Simulation summary

| compound | space group | theory | result |
|---|---|---|---|
| Ba2GeSi3O10 | P2_1 | DFT (r2SCAN) | rms displacement at 298 K (Ba, a) 0.107 Å; rms displacement at 298 K (Ba, b) 0.087 Å; rms displacement at 298 K (Ba, c) 0.094 Å; rms displacement at 298 K (Ge, a) 0.086 Å; rms displacement at 298 K (Ge, b) 0.079 Å; rms displacement at 298 K (Ge, c) 0.076 Å |
| CuAlGeS4 | I-4 | DFT (r2SCAN) | rms displacement at 298 K (S, c) 0.094 Å; rms displacement at 298 K (S, perpendicular to c) 0.093 Å |
| Na2ZnGeO4 | Pc | DFT (r2SCAN) | rms displacement at 298 K (Na, a) 0.129 Å; rms displacement at 298 K (Na, b) 0.122 Å; rms displacement at 298 K (Na, c) 0.114 Å; rms displacement at 298 K (Zn, a) 0.093 Å; rms displacement at 298 K (Zn, b) 0.092 Å; rms displacement at 298 K (Zn, c) 0.092 Å |
| ZnAl2Te2Se2 | C2 | r2SCAN+rVV10 | rms displacement at 298 K (Te, a) 0.102 Å; rms displacement at 298 K (Te, b) 0.107 Å; rms displacement at 298 K (Te, c) 0.100 Å; rms displacement at 298 K (Se, a) 0.098 Å; rms displacement at 298 K (Se, b) 0.104 Å; rms displacement at 298 K (Se, c) 0.107 Å |
| Eu(CH3ON)2(HCO2)3 | C2 | DFT (r2SCAN) | rms displacement at 298 K (O, a) 0.146 Å; rms displacement at 298 K (O, b) 0.166 Å; rms displacement at 298 K (O, c) 0.150 Å |
| BaAg2SiSeS3 | P1 | DFT (r2SCAN) | rms displacement at 298 K (Si, a) 0.097 Å; rms displacement at 298 K (Si, b) 0.098 Å; rms displacement at 298 K (Si, c) 0.098 Å; rms displacement at 298 K (Se, a) 0.123 Å; rms displacement at 298 K (Se, b) 0.112 Å; rms displacement at 298 K (Se, c) 0.113 Å |
| Ag2HgSiTe3Se | Cm | r2SCAN+rVV10 | rms displacement at 298 K (Ag, a) 0.190 Å; rms displacement at 298 K (Ag, b) 0.214 Å; rms displacement at 298 K (Ag, c) 0.206 Å; rms displacement at 298 K (Hg, a) 0.212 Å; rms displacement at 298 K (Hg, b) 0.170 Å; rms displacement at 298 K (Hg, c) 0.182 Å |
| BaAg2GeSe2S2 | C2 | r2SCAN+rVV10 | rms displacement at 298 K (S, a) 0.108 Å; rms displacement at 298 K (S, b) 0.107 Å; rms displacement at 298 K (S, c) 0.113 Å |
| Cu2ZnSiTeSe3 | Cm | DFT (r2SCAN) | rms displacement at 298 K (Se, a) 0.097 Å; rms displacement at 298 K (Se, b) 0.096 Å; rms displacement at 298 K (Se, c) 0.094 Å |
| Ba4Nb2TeO12 | R3m | DFT (r2SCAN) | rms displacement at 298 K (O, c) 0.088 Å; rms displacement at 298 K (O, perpendicular to c) 0.093 Å |
| Pb3TiO5 | P2_1 | DFT (r2SCAN) | rms displacement at 298 K (O, a) 0.118 Å; rms displacement at 298 K (O, b) 0.135 Å; rms displacement at 298 K (O, c) 0.127 Å |
| molybdenum trioxide | P6_3 | DFT (r2SCAN) | rms displacement at 298 K (Mo, c) 0.057 Å; rms displacement at 298 K (Mo, perpendicular to c) 0.073 Å; rms displacement at 298 K (O, c) 0.085 Å; rms displacement at 298 K (O, perpendicular to c) 0.091 Å |
| KH3PO3F | P2_1/c | DFT (r2SCAN) | rms displacement at 298 K (P, a) 0.133 Å; rms displacement at 298 K (P, b) 0.160 Å; rms displacement at 298 K (P, c) 0.150 Å; rms displacement at 298 K (O, a) 0.155 Å; rms displacement at 298 K (O, b) 0.194 Å; rms displacement at 298 K (O, c) 0.168 Å |
| Cu2ZnGeTe2S2 | Fmm2 | DFT (r2SCAN) | rms displacement at 298 K (Cu, a) 0.129 Å; rms displacement at 298 K (Cu, b) 0.121 Å; rms displacement at 298 K (Cu, c) 0.127 Å; rms displacement at 298 K (Zn, a) 0.126 Å; rms displacement at 298 K (Zn, b) 0.112 Å; rms displacement at 298 K (Zn, c) 0.118 Å |
| BaZnB2O5 | C2 | DFT (r2SCAN) | rms displacement at 298 K (Ba, a) 0.100 Å; rms displacement at 298 K (Ba, b) 0.103 Å; rms displacement at 298 K (Ba, c) 0.098 Å; rms displacement at 298 K (Zn, a) 0.089 Å; rms displacement at 298 K (Zn, b) 0.082 Å; rms displacement at 298 K (Zn, c) 0.149 Å |
| SrGeS2 | Pm | DFT (r2SCAN) | rms displacement at 298 K (Sr, a) 0.094 Å; rms displacement at 298 K (Sr, b) 0.091 Å; rms displacement at 298 K (Sr, c) 0.109 Å; rms displacement at 298 K (Ge, a) 0.116 Å; rms displacement at 298 K (Ge, b) 0.112 Å; rms displacement at 298 K (Ge, c) 0.097 Å |
| BaAlSi5O2N7 | P1 | DFT (r2SCAN) | rms displacement at 298 K (N, a) 0.064 Å; rms displacement at 298 K (N, b) 0.075 Å; rms displacement at 298 K (N, c) 0.075 Å |
| AsP | R-3m | r2SCAN+rVV10 | rms displacement at 298 K (As, c) 0.114 Å; rms displacement at 298 K (As, perpendicular to c) 0.089 Å; rms displacement at 298 K (P, c) 0.127 Å; rms displacement at 298 K (P, perpendicular to c) 0.083 Å |
| Mg2ScMoO6 | P1 | r2SCAN+U | rms displacement at 298 K (Mg, a) 0.071 Å; rms displacement at 298 K (Mg, b) 0.072 Å; rms displacement at 298 K (Mg, c) 0.075 Å; rms displacement at 298 K (Sc, a) 0.063 Å; rms displacement at 298 K (Sc, b) 0.064 Å; rms displacement at 298 K (Sc, c) 0.065 Å |
| BaAu2SnSeS3 | P1 | r2SCAN+rVV10 | rms displacement at 298 K (Sn, a) 0.121 Å; rms displacement at 298 K (Sn, b) 0.122 Å; rms displacement at 298 K (Sn, c) 0.124 Å; rms displacement at 298 K (Se, a) 0.156 Å; rms displacement at 298 K (Se, b) 0.121 Å; rms displacement at 298 K (Se, c) 0.120 Å |
| GaAlVF6 | P312 | r2SCAN+U | rms displacement at 298 K (Ga, c) 0.196 Å; rms displacement at 298 K (Ga, perpendicular to c) 0.171 Å; rms displacement at 298 K (Al, c) 0.142 Å; rms displacement at 298 K (Al, perpendicular to c) 0.102 Å; rms displacement at 298 K (V, c) 0.145 Å; rms displacement at 298 K (V, perpendicular to c) 0.101 Å |
| ZnSeF | C2 | DFT (r2SCAN) | rms displacement at 298 K (Zn, a) 0.124 Å; rms displacement at 298 K (Zn, b) 0.138 Å; rms displacement at 298 K (Zn, c) 0.137 Å; rms displacement at 298 K (Se, a) 0.127 Å; rms displacement at 298 K (Se, b) 0.127 Å; rms displacement at 298 K (Se, c) 0.147 Å |
| Ga2CrVO6 | R3 | r2SCAN+U | rms displacement at 298 K (O, c) 0.071 Å; rms displacement at 298 K (O, perpendicular to c) 0.066 Å |
| double perovskite LiNd2IrO6 | - | DFT (r2SCAN) | rms displacement at 298 K (Ir, a) 0.060 Å; rms displacement at 298 K (Ir, b) 0.060 Å; rms displacement at 298 K (Ir, c) 0.059 Å; rms displacement at 298 K (O, a) 0.085 Å; rms displacement at 298 K (O, b) 0.082 Å; rms displacement at 298 K (O, c) 0.083 Å |